Simulation summary

r2SCAN predicts that Y3RhGa3Si2 (P-62m) (remark: metallic, and in good metals electrons carry most of the heat) has a κ_e (Wiedemann–Franz, 300 K) of 20 W/(m·K), a Pugh's ductility index (B/G) of 1.46, a longitudinal sound velocity of 5.63 km/s, a transverse sound velocity of 3.37 km/s, an average sound velocity of 3.73 km/s, a characteristic Debye temperature Θ of 415 K and a minimum lattice thermal conductivity of 0.96 W/(m·K).
r2SCAN gives Al2CuTi (#123) (remark: metallic, and in good metals electrons carry most of the heat) a κ_e (Wiedemann–Franz, 300 K) of 67 W/(m·K), a Pugh's ductility index (B/G) of 1.53, a longitudinal sound velocity of 7.08 km/s, a transverse sound velocity of 4.18 km/s, an average sound velocity of 4.64 km/s, a characteristic Debye temperature Θ of 567 K and a minimum lattice thermal conductivity of 1.4 W/(m·K).
r2SCAN gives Zr2HfN (#36) (remark: metallic, and in good metals electrons carry most of the heat) a κ_e (Wiedemann–Franz, 300 K) of 12 W/(m·K), a Pugh's ductility index (B/G) of 1.78, a longitudinal sound velocity of 5.30 km/s, a transverse sound velocity of 3.00 km/s, an average sound velocity of 3.34 km/s, a characteristic Debye temperature Θ of 380 K and a minimum lattice thermal conductivity of 0.92 W/(m·K).
r2SCAN gives Zn3PdRh2 (#123) (remark: metallic, and in good metals electrons carry most of the heat) a Wiedemann–Franz estimate of the electron thermal conductivity in PBEsol at 300 K of 140 W/(m·K), a Pugh's ductility index (B/G) of 2.40, a longitudinal sound velocity of 5.23 km/s, a transverse sound velocity of 2.71 km/s, an average sound velocity of 3.03 km/s, a characteristic Debye temperature Θ of 379 K and a minimum lattice thermal conductivity of 1.0 W/(m·K).
r2SCAN gives AlIr7 (#225) (remark: metallic, and in good metals electrons carry most of the heat) a κ_e (Wiedemann–Franz, 300 K) of 83 W/(m·K), a Pugh's ductility index (B/G) of 1.70, a longitudinal sound velocity of 5.52 km/s, a transverse sound velocity of 3.17 km/s, an average sound velocity of 3.52 km/s, a characteristic Debye temperature Θ of 434 K and a minimum lattice thermal conductivity of 1.1 W/(m·K).
r2SCAN gives Rh3Co2Ca2B4 (#69) (remark: metallic, and in good metals electrons carry most of the heat) a κ_e (Wiedemann–Franz, 300 K) of 21 W/(m·K), a Pugh's ductility index (B/G) of 1.75, a longitudinal sound velocity of 6.76 km/s, a transverse sound velocity of 3.85 km/s, an average sound velocity of 4.28 km/s, a characteristic Debye temperature Θ of 547 K and a minimum lattice thermal conductivity of 1.5 W/(m·K).
r2SCAN gives Sc3S4 (#12) (remark: metallic, and in good metals electrons carry most of the heat) a κ_e (Wiedemann–Franz, 300 K) of 22 W/(m·K), a Pugh's ductility index (B/G) of 1.83, a longitudinal sound velocity of 6.62 km/s, a transverse sound velocity of 3.72 km/s, an average sound velocity of 4.14 km/s, a characteristic Debye temperature Θ of 450 K and a minimum lattice thermal conductivity of 1.0 W/(m·K).
r2SCAN gives AlPt2TiLa (#119) (remark: metallic, and in good metals electrons carry most of the heat) a κ_e (Wiedemann–Franz, 300 K) of 9.4 W/(m·K), a Pugh's ductility index (B/G) of 4.56, a longitudinal sound velocity of 4.08 km/s, a transverse sound velocity of 1.68 km/s, an average sound velocity of 1.90 km/s, a characteristic Debye temperature Θ of 208 K and a minimum lattice thermal conductivity of 0.56 W/(m·K).